Computed values

| Compound | Symmetry | Case | Theory | Result |
|---|---|---|---|---|
| Si5GeSn4 | I-4m2 | at 4 GPa | OFR2 | cell volume per atom 24 A^3/atom |
| monoclinic H2Pb2SOI2 | Cm | - | vdW-DF2 | lowest optical-branch frequency at the BZ center (negative for an imaginary mode) 20.31 1/cm |
| tetragonal AlBP2 | P-4m2 | [110] axis strained by -1.5%, remaining dimensions unchanged | DFT (r2SCAN) | average nearest-neighbour interatomic distance 2.108 Å; min. Al–1NN distance 2.302 Å; distance from aluminum to the furthest atom in its first coordination sphere 2.302 Å |
| orthorhombic Ta5Rh | Cmmm | - | hybrid DFT (HSE06) | DOS near EF (about ±0.2 eV) 0.577 states/eV per atom |